{"formula": "non-crystalline Si₃N₄ with 4.3 surface NH₂ and 4.3 surface NH per square nanometer", "case": "reaction Ru(tmm)(CO)3 → Ru(tmm)(CO)2* + CO (Ru(tmm)(CO)3 = tricarbonyl(trimethylenemethane)ruthenium) at a full inhibitor layer of butyltrihydroxysilane (bound by Si(nBu)(OH)3 + NH2* → SiC4H11O3* + NH3; 3.4 per nm²), supercell area 1.16 nm², p_gas = 10 Pa", "xc": "transition-state theory on ωB97M-V//r²SCAN+rVV10", "remark": "not checked against measurements; from a constrained structure, not a true saddle; its edge-sharing tetrahedra may be unusually reactive; one patch of a glass that a learned potential made; the final products' energy is unknown; the slab has a lower form; with estimated vibrations", "log10 of net reaction events per site per second at 150 °C, disregarding competing reactions": -42.1, "log10 of net reaction events per site per second at 250 °C, disregarding competing reactions": -34.1, "log10 of net reaction events per site per second at 350 °C, disregarding competing reactions": -28.6}